Calculated properties

We ran r2SCAN meta-GGA on Ge-substituted ZnO (P63mc, Zn-site dopant fraction 6.25%, dopant concentration 2.6×10²¹ cm⁻³) (periodic array of neutral dopants, at the undoped r2SCAN lattice, a competing form, site symmetry 3m) (remark: not checked against measurements) and found that its energy relative to the preferred form with site symmetry m is 0.39 eV, its mean nearest-neighbour distance of germanium is 2.135 Å, its minimum nearest-neighbour distance of Ge is 1.978 Å, its longest Ge nearest-neighbor bond length is 2.607 Å and its Ge off-center displacement is 0.11 Å.
When the monoclinic β polymorph of Ga₂O₃ (C2/m) with Ga-site Mn doping (site fraction 4.17%, dopant density 1.6×10²¹/cm³) (periodic array of neutral dopants, site beside 6 O, at the undoped r2SCAN lattice, third-lowest competing form, moved to the site beside 4 O, site symmetry m) is calculated with r2SCAN meta-GGA (remark: not checked against measurements), the energy relative to the preferred form with site symmetry m is 0.63 eV, the mean nearest-neighbour distance of manganese is 1.875 Å, the minimum nearest-neighbour distance of Mn is 1.812 Å, the longest Mn nearest-neighbor bond length is 1.914 Å, the Mn off-center displacement is 0.19 Å and the total spin moment per impurity is 4 μB.
When P-substituted ZnO (P63mc, Zn-site dopant fraction 2.78%, dopant concentration 1.2×10²¹ cm⁻³) (periodic array of neutral dopants, at the undoped r2SCAN lattice, lowest competing form, site symmetry 3m) is calculated with r2SCAN meta-GGA (remark: not checked against measurements), the energy relative to the preferred form with site symmetry m is 0.15 eV, the mean nearest-neighbour distance of phosphorus is 1.567 Å, the minimum nearest-neighbour distance of P is 1.567 Å, the longest P nearest-neighbor bond length is 1.568 Å and the P off-center displacement is 0.01 Å.
When 4H-SiC (P63mc) with a substitutional V concentration of 1.3×10²¹/cm³ (2.78% of C lattice sites) (periodic array of neutral dopants, site beside 4 Si (hexagonal), at the undoped r2SCAN lattice, second-lowest competing form, site symmetry 3m) is calculated with r2SCAN meta-GGA (remark: not checked against measurements), the energy relative to the preferred form with site symmetry m is 0.44 eV, the mean nearest-neighbour distance of vanadium is 2.295 Å, the minimum nearest-neighbour distance of V is 2.172 Å, the longest V nearest-neighbor bond length is 2.843 Å, the V off-center displacement is 1.20 Å and the total spin moment per impurity is 1 μB.
When chlorine-doped 2H-WS₂ (P63/mmc) at a doping level of 5.7×10²⁰ atoms/cm³ (1.56% S-site substitution) (bulk layered crystal, periodic array of neutral dopants, at the undoped r2SCAN+rVV10 lattice, a competing form, site symmetry 3m) is calculated with r2SCAN+rVV10 (remark: not checked against measurements), the energy relative to the preferred form with site symmetry m is 0.04 eV, the mean nearest-neighbour distance of chlorine is 2.509 Å and the Cl off-center displacement is 0.11 Å.
We ran r2SCAN meta-GGA on SiC (polytype 4H, P63mc) with 7.6×10²⁰ cm⁻³ of S impurities at 1.56% occupancy of the Si sublattice (periodic array of neutral dopants, site beside 4 C (hexagonal), at the undoped r2SCAN lattice, second-lowest competing form, site symmetry 3m) (remark: not checked against measurements) and found that its energy relative to the preferred form with site symmetry m is 0.04 eV, its mean nearest-neighbour distance of sulfur is 2.008 Å, its minimum nearest-neighbour distance of S is 1.809 Å, its longest S nearest-neighbor bond length is 2.605 Å and its S off-center displacement is 0.61 Å.